a-InGaZnO4 model prepared by cooling at 3 K/ps, O atom (bonded to 1 In, 1 Ga and 2 Zn; 2.82 Å from the defect) at an O vacancy (charge 0; the missing O was bonded to 2 Ga and 1 Zn; nearest metals Ga at 1.4 Å, Zn at 1.4 Å, Ga at 2.1 Å, Zn at 3.5 Å and Zn at 3.6 Å) by DFT-r2SCAN (remark: not checked against measurements; a learned potential made the glass; with the core hole its sign may differ) → initial-state O 1s binding energy relative to the average for oxygen in the defect-free film -0.01 eV, initial-state O 1s core-level binding energy shift relative to the same atom in the defect-free structure -0.42 eV
2H-tungsten diselenide, oxygen–phosphorus complex (OSe–PSe), 2H polytype, at the measured lattice, charge -1, atom: W with 1 O at 2.07 Å, 1 P at 2.44 Å and 4 Se at 2.52 to 2.56 Å, 2.1 Å from the defect by DFT-r2SCAN → ground-state Bader charge of W 1.25 e, Δq_Bader(W) relative to the pristine bulk 0.15 e
InGaZnO4 (R3m) with Hf on 6.25% of the Zn sites (7.7×10²⁰ cm⁻³), crystal with Ga and Zn in separate layers, periodic array of neutral dopants, at the undoped r2SCAN lattice, no spin-orbit coupling by LAK on r2SCAN geometries (remark: not checked against measurements) → doped-to-undoped band velocity ratio at the Fermi surface, corrected for supercell band folding 1, Fermi-surface spectral weight of the unfolded band 99 %, Hf-projected weight of the band at EF 0.5 %, Fermi-surface band character from the original atom on the dopant site, before substitution 0.5 %
outdiffusion of atomic carbon at the aluminum/cobalt-terminated CoAl(110) surface, 1.5 C/nm², subsurface (≤ 2.15 Å deep) → surface, most stable site of each by RPBE + harmonic transition-state theory on rescaled rev-vdW-DF2 geometries and vibrations (remark: not checked against measurements) → log₁₀(k/s⁻¹) at 200 °C 7.5, log₁₀(k/s⁻¹) at 300 °C 8.5, log₁₀(k/s⁻¹) at 400 °C 9.2